r2SCAN on HSE06 geometries run on o-HfO2 [Pca2_1, No. 29], defect pair of substitutional F on the O site and a vacant O site, charge 0, spin 1/2, on the O site with 3 Hf at a mean 2.10 Å and the O site with 4 Hf at a mean 2.18 Å, about C1 symmetry, nucleus: F with 3 Hf at 2.13 to 2.33 Å, part of the defect, 2.33 Å from the atom with the most spin (remark: the electron may be partly the host's own; in a test radical the isotropic part was over 25% off the all-electron value) finished: isotropic ¹⁹F hyperfine coupling constant = 164 MHz, axial component b of the fluorine-19 hyperfine interaction (A∥ = a_iso + 2b) = 23.4 MHz